First-principles data

SrLa2Au intermetallic (P4mm) / SG4 (remark: doubtful) / average band velocity magnitude at EF 2.413 10⁵ m/s
HfTaGa intermetallic (Ima2) / HSE06 / mean atomic volume 18.1 Å3/atom
BeZnBr4 (I222) / LDA / computed band-gap energy 3.85 eV
ordered Ga0.8Al0.2P0.6As0.4 (R3m), +1.5% isotropic strain within the (10-10) plane / r2SCAN / static dielectric constant ε0 11.9